DFT results

In the lab, CdS (P63mc) shows an ionisation energy of 7.21 eV. When wurtzite cadmium sulphide(10-10) (14.3 Å slab) is calculated with PBEsol, the ionization energy is 5.93 eV.
When MnWSi2(010) (space group Amm2) (6.0 Å slab) is calculated with PBEsol (remark: doubtful), the mean distance to the nearest neighbour is 2.351 Å, the distance between the film's outermost nuclei is 4.744 Å and the shortest distance between two atoms is 2.304 Å.
When BaSr2Ti3O9 (space group P3m1) is calculated with PBE, the mean electron mass is 0.97 m_e.
Measurements on ZnSe (F-43m) find an electron affinity of 4.09 eV (300 K). When wurtzite zinc(II) selenide(10-10) (space group P63mc) (13.8 Å slab) is calculated with PBEsol, the electron affinity is 4.05 eV.
When an ultrathin sheet of Bi2Sb2SeTe5 (space group Pm) (2-layer) is calculated with PBE+D3(BJ), the mean distance to the nearest neighbour is 2.966 Å, the height between the outermost atoms is 17.54 Å and the mean spacing of the layers is 10.01 Å.
When V_Ta^{0} in TaNbC (space group P3m1) (27-atom simulation cell) is calculated with PBEsol, the density of states within about 0.4 eV of the Fermi level is 0.467 states/eV per atom.
When C_N (site 2 of 2) in beta-silicon nitride (substitution level 1/24) is calculated with PBE, the substitution energy is 3.34 eV.
When InGaS3 (space group R3c) is calculated with PBE (remark: doubtful: it includes the strain energy of another functional's geometry), the energy of formation is -0.48 eV/atom.